formula & symmetry & system & theory & remark & formation energy [eV] \\
\hline
PtNb2Si2 & No. 12 & neutral O_i, 30-atom supercell, elemental reference states & r2SCAN+rVV10 & - & -1.70 \\
SnTiSSe3 & No. 156 & neutral V_Sn (next to 3 S and 3 Se), 36-atom supercell, elemental reference states & r2SCAN+rVV10 & doubtful: it includes the strain energy of another functional's geometry & 2.28 \\
GaPd14V & No. 123 & neutral vanadium-on-palladium antisite (site 5 of 5), 32-atom supercell, elemental reference states & DFT-HSE06 & doubtful: it includes the strain energy of another functional's geometry & -1.20 \\
Al3CuNi & No. 156 & neutral Cu_Al (next to 6 Al, 3 Cu and 3 Ni), 30-atom supercell, elemental reference states & SCAN+rVV10 & doubtful: it includes the strain energy of another functional's geometry & 0.79 \\
Ru2InSn & P4/mmm & neutral Sn vacancy, 32-atom cell, from the pure elements & DFT-r2SCAN & doubtful & 3.16 \\
WMnSr2O6 & No. 14 & neutral V_O (site 1 of 3), 40-atom supercell, elemental reference states & GAM & not the ground state; doubtful: it includes the strain energy of another functional's geometry & 5.07 \\
PtCoSe4 & - & neutral V_Co in a sheet, 36-atom supercell, elemental reference states & N12 & - & 2.00 \\
Y2Cr2CSi2 & C2/m & neutral Cr-on-Y antisite, 28-atom cell, from the pure elements & DFT-PBEsol & - & 3.55 \\
NaLaCoWO6 & P21/m & neutral Na vacancy, 40-atom cell, from the pure elements & DFT-r2SCAN & - & 2.90 \\
MoSiC2 & No. 160 & neutral V_Mo (site 1 of 2), 32-atom supercell, elemental reference states & TM & doubtful: it includes the strain energy of another functional's geometry & 3.13 \\
TaAu3Se4 & No. 215 & neutral V_Au, 32-atom supercell, elemental reference states & DFT-HSE06 & doubtful: it includes the strain energy of another functional's geometry & 0.52 \\
Ga2Al3As4Sb & Imm2 & neutral Al vacancy (site 3 of 3), 30-atom cell, from the pure elements & r2SCAN+D4 & doubtful: it includes the strain energy of another functional's geometry & 4.48 \\
YScN2 & P2/m & neutral N vacancy (site 2 of 4), 24-atom cell, from the pure elements & SCAN+rVV10 & doubtful: it includes the strain energy of another functional's geometry & 3.96 \\
LaZnAl & Imm2 & neutral Zn-on-La antisite (site 1 of 2), 24-atom cell, from the pure elements & PET-MAD-S 1.6 (machine-learned potential) & - & 2.08 \\
ZnHg6Se3Te4 & No. 8 & neutral Se_i, 42-atom supercell, elemental reference states & DFT-HSE06 & doubtful: it includes the strain energy of another functional's geometry & 1.21 \\
Sn4PtIr3La2 & No. 115 & neutral V_La, 30-atom supercell, elemental reference states & r2SCAN+SOC & doubtful: it includes the strain energy of another functional's geometry & 4.55 \\